Calculated properties

[PBEsol] ordered HgSe0.5Te0.5 (P3m1), Al on the Hg site (Al_Hg) (next to 3 Se and 1 Te), 1/18 substitution: lattice parameter a = 4.481 Å, unit cell dimension c = 7.294 Å, ⟨d_NN⟩ (dopant site, 4-fold coordination) = 2.515 Å, relative change in volume per atom = -0.344 %
[r2SCAN] Mn2PtNi5 (P4/mmm): lattice parameter a = 3.635 Å, unit cell dimension c = 7.201 Å